Calculated properties

formula  symmetry  system  theory  remark  result  measured
ordered Hg0.25Zn0.75O  P3m1  -  DFT (PBE)  -  theoretical density 6.994 g/cm³; mean NN distance 2.021 angstrom; a-axis length 3.339 angstrom; unit cell dimension c 11.33 angstrom; average distance from the Hg site to its 4 nearest neighbors 2.275 angstrom  -
ordered GaP0.6As0.4  Cm  -  DFT (PBEsol)  -  theoretical density 4.661 g/cm³; mean NN distance 2.371 angstrom; a-axis length 12.95 angstrom; unit cell dimension b 3.909 angstrom; unit cell dimension c 9.564 angstrom; lattice angle β of the conventional cell 119.5 degrees  -
AlNiCoCu  F-43m  -  DFT (PBE)  not the ground state  theoretical density 7.368 g/cm³; mean NN distance 2.479 angstrom; a-axis length 5.725 angstrom; average distance from the Cu site to its 8 nearest neighbors 2.479 angstrom  -
In5CuO8  F-43m  +1% uniaxial strain parallel to [001]  r2SCAN meta-GGA  -  theoretical density 6.763 g/cm³; mean NN distance 2.128 angstrom; d_min(Cu–first shell) 2.104 angstrom; longest center-to-vertex distance in the Cu coordination polyhedron 2.104 angstrom; mean transverse strain ε_trans -0.385 %  -
AuPtNb6  Pm-3  -0.8% isotropic strain within the (001) plane  r2SCAN meta-GGA  -  theoretical density 11.40 g/cm³; mean NN distance 2.626 angstrom; d_min(Pt–first shell) 2.870 angstrom; longest center-to-vertex distance in the Pt coordination polyhedron 2.898 angstrom; strain component in the direction normal to (001) 0.466 %  -
Ti3TaSi3Ge  Pm  -  r2SCAN meta-GGA  -  theoretical density 6.614 g/cm³; mean NN distance 2.500 angstrom; a-axis length 5.023 angstrom; unit cell dimension b 3.674 angstrom; unit cell dimension c 6.550 angstrom; lattice angle β of the conventional cell 90.05 degrees  -
stannous oxide (SnO)  Cmce  Cmc2₁ starting structure  r2SCAN+D3(BJ)  -  theoretical density 6.284 g/cm³; mean NN distance 2.136 angstrom; a-axis length 4.504 angstrom; unit cell dimension b 5.197 angstrom; unit cell dimension c 12.17 angstrom; min. NN distance for Sn 2.136 angstrom  SnO (tP4, P4/nmm): density = 6.45 g/cm³
Nb2ZrPb3O9  Pm  -  DFT (PBEsol)  -  theoretical density 8.494 g/cm³; mean NN distance 2.132 angstrom; a-axis length 5.820 angstrom; unit cell dimension b 4.076 angstrom; unit cell dimension c 9.069 angstrom; lattice angle β of the conventional cell 108.7 degrees  -